formula & system & functional & remark & result \\
\hline
Si–Si bond scission by HF₂⁻ in water for the silicon model cluster SiH₂F–SiH₃ & 3 additional explicit H₂O, etchant at 1 mol L⁻¹, associative reaction path & r2SCAN-D4/SMD//B3LYP-D4 & this method missed its lab check & Gibbs energy barrier at 25 °C (largest rise from the reactants or any minimum reached first) 65.3 kJ/mol; log10 of the Eyring rate per bond in s⁻¹ (25 °C, 1 mol/L of etchant) 1.4 \\
aqueous Si(OH)₃-OSi(OH)₃ + HF₂⁻ reaction (Si–O cleavage, SiO₂ cluster model) & 1 further explicit water, etchant at 1 mol/L, associative path & ωB97M-V/C-PCM//B3LYP-D4 & this method missed its lab check; with so few waters the separated reactants lie too high, so the etchant seems too reactive & Gibbs energy barrier at 25 °C (largest rise from the reactants or any minimum reached first) 38.4 kJ/mol; log10 of the Eyring rate per bond in s⁻¹ (25 °C, 1 mol/L of etchant) 6.1 \\
aq. HO₂⁻ oxidation of SiH₂(OH)-SiH₂SiH₃ (Si-Si bond, Si cluster model) & microsolvated by 3 additional H2O, c(etchant) = 1 mol/L, oxidation in multiple steps & r2SCAN-D4/SMD//B3LYP-D4 & this method missed its lab check & Gibbs energy barrier at 25 °C (largest rise from the reactants or any minimum reached first) 30.0 kJ/mol; log10 of the Eyring rate per bond in s⁻¹ (25 °C, 1 mol/L of etchant) 7.5 \\
aqueous cleavage of the Ge-O bond of Ge(GeH3)3-OGeH3 (a cluster model of germanium's native oxide) by OH⁻ & 3 additional explicit H₂O, etchant at 1 mol L⁻¹, associative reaction path & ωB97M-V/SMD//B3LYP-D4 & this method missed its lab check; rough, as its top isn't a saddle & Gibbs energy barrier at 25 °C (largest rise from the reactants or any minimum reached first) 34.8 kJ/mol; log10 of the Eyring rate per bond in s⁻¹ (25 °C, 1 mol/L of etchant) 6.7; log10 of the second-order Eyring rate constant per bond in L mol⁻¹ s⁻¹ (25 °C, dilute limit) 6.7 \\
aqueous-phase hydrolysis of the Sc-O linkage by H₃O⁺ in the Sc(OH)F(H₂O)-OSc(OH)₂(H₂O) cluster representing Sc₂O₃ & hydrolysis in 1 M etchant with 3 extra explicit solvent waters & PBE0-D3(BJ)/SMD//B3LYP-D4 & this method missed its lab check; the metal has fewer neighbors than in many solids, so may react far more easily than its film; the metal may hold too few waters; ωB97M-V's barriers on metals are below measured ones; forms with a further bridge, which can be much lower, were left out & Gibbs energy barrier at 25 °C (largest rise from the reactants or any minimum reached first) 50.1 kJ/mol; log10 of the Eyring rate per bond in s⁻¹ (25 °C, 1 mol/L of etchant) 4.0 \\
the aqueous cleavage of the Si-N bond of Si(OH)2-NH in the ring Si(OH)2NH(SiH2NH) (a cluster model of silicon nitride) by water (helped by H3PO4) & 3 further explicit waters, etchant at 1 mol/L, associative path & r2SCAN-D4/SMD//B3LYP-D4 & this method missed its lab check; ωB97M-V's Si-N barriers are far below those from measured etch rates & Gibbs energy barrier at 25 °C (largest rise from the reactants or any minimum reached first) 15.0 kJ/mol; log10 of the Eyring rate per bond in s⁻¹ (25 °C, 1 mol/L of etchant) 10.2 \\
rupture of the Si–N linkage of the Si(OH)₂-NH moiety in a ring-shaped silicon nitride model cluster, Si(OH)₂NH(SiH₂NH), by the HF₂⁻ ion in water & 3 extra explicit H2O, [etchant] = 1 M, direct, adduct-free alternative to the lowest pathway found & ωB97M-V/SMD//B3LYP-D4 & this method missed its lab check; ωB97M-V's Si-N barriers are far below those from measured etch rates & Gibbs energy barrier at 25 °C (largest rise from the reactants or any minimum reached first) 45.9 kJ/mol \\
aqueous-phase reaction of HF, aided by H₃O⁺, with the silicon nitride model compound Si(OH)₃-NHSiH₃ to break the Si–N bond & microsolvated by 3 additional H2O, c(preassociated etchant) = 1 mol/L, associative path & PBE0-D3(BJ)/SMD//B3LYP-D4 & this method missed its lab check; ωB97M-V's Si-N barriers are far below those from measured etch rates & Gibbs energy barrier at 25 °C (largest rise from the reactants or any minimum reached first) 31.7 kJ/mol; log10 of the Eyring rate per bond in s⁻¹ (25 °C, 1 mol/L of preassociated etchant) 7.2 \\
aqueous oxidation of the Si-Ge bond of SiH-Ge at a corner of a ten-atom cage cut from silicon and capped with H, as on a (111) face, with Si elsewhere (a cluster model of SiGe) by HO2⁻ & microsolvated by 3 additional H2O, c(etchant) = 1 mol/L, oxidation in multiple steps & PBE0-D3(BJ)/SMD//B3LYP-D4 & this method missed its lab check; ωB97M-V's barriers for Ge and SiGe are far above those from measured etch rates & Gibbs energy barrier at 25 °C (largest rise from the reactants or any minimum reached first) 54.5 kJ/mol; log10 of the Eyring rate per bond in s⁻¹ (25 °C, 1 mol/L of etchant) 3.2 \\
neutral Sn–O bond hydrolysis in Sn(OH)₃–OSn(OH)₃ (SnO₂ cluster model) in water & pure-water hydrolysis, 4 explicit water molecules added & ωB97M-V/SMD//B3LYP-D4 & this method missed its lab check; the metal has fewer neighbors than in many solids, so may react far more easily than its film; the metal may hold too few waters; ωB97M-V's barriers on metals are below measured ones; forms with a further bridge, which can be much lower, were left out & Gibbs energy barrier at 25 °C (largest rise from the reactants or any minimum reached first) 43.9 kJ/mol; log10 of the Eyring rate per bond in s⁻¹ (25 °C, in pure water) 5.1 \\
aqueous cleavage of the Ge-Si bond of Ge(OSiH3)3-SiH3 (a cluster model of SiGe under its native oxide) by water & pure water, 3 explicit water molecules added, direct reaction, no adduct formed & r2SCAN-D4/SMD//B3LYP-D4 & this method missed its lab check; ωB97M-V's barriers for Ge and SiGe are far above those from measured etch rates & Gibbs energy barrier at 25 °C (largest rise from the reactants or any minimum reached first) 168.2 kJ/mol; log10 of the Eyring rate per bond in s⁻¹ (25 °C, in pure water) -16.7 \\
aqueous oxidation of the Si-Si bond of SiH2-Si on an edge of a ten-atom cage cut from silicon and capped with H, as on a (100) face (a cluster model of silicon) by peracetic acid & one-step oxidation, [etchant] = 1 M, 3 extra explicit H2O & r2SCAN-D4/SMD//B3LYP-D4 & this method missed its lab check & Gibbs energy barrier at 25 °C (largest rise from the reactants or any minimum reached first) 76.6 kJ/mol; log10 of the Eyring rate per bond in s⁻¹ (25 °C, 1 mol/L of etchant) -0.6 \\